Calculated properties

compound	case	theory	average Hf–N bond length [Å]	closest intermolecular H···H contact [Å]	shortest C···H contact between neighbouring molecules [Å]	closest intermolecular C···C contact [Å]
solid Hf(C11H20N3)(iPr-guan)(NMe2)2 (C11H20N3 has SMILES CC(C)(C)n1ccn(C(C)(C)C)c1=[N-])	molecular crystal, space group P212121, 4 formula units per primitive cell, hypothetical, built from the Ti analogue's crystal structure with Ti swapped out	rev-vdW-DF2	2.131	2.08	2.74	3.37